Simulation summary

HSE06 gives Be on C's site in C in Fd-3m (charge 0, spin 1, about Cs symmetry, nucleus: C with 4 C at 1.54 Å, 4.45 Å from the atom with the most spin, mean of 2 alike) an isotropic ¹³C hyperfine coupling a of 4.25 MHz, an axial ¹³C hyperfine coupling b (A∥ = a + 2b) of 1.43 MHz, a net spin on the atom (in its Voronoi cell) of 0.019 electrons, a net s spin on the atom (in its PAW sphere) of 0.002 electrons and a net p spin on the atom (in its PAW sphere) of 0.013 electrons.
r2SCAN on HSE06 geometries gives the P–C complex (P<sub>Si</sub>–C<sub>Si</sub>) in 4H-SiC (4H polytype, charge 0, spin 1/2, on the quasi-cubic site of Si and the quasi-cubic site of Si, about C1 symmetry, nucleus: C with 3 C at 1.56 to 1.57 Å, part of the defect and with the most spin) (remark: this charge is never the stable one; in a test radical the isotropic part was over 25% off the all-electron value) an isotropic ¹³C hyperfine coupling a of 179 MHz and an axial ¹³C hyperfine coupling b (A∥ = a + 2b) of 63.6 MHz.